r²SCAN+rVV10 gives Ca3GeSe4 (space group R-3m) a net magnetization of 0.00 μB per atom.
r²SCAN+rVV10 predicts that CdP2 (space group Cmc21) has a net magnetization of 0.00 μB per atom.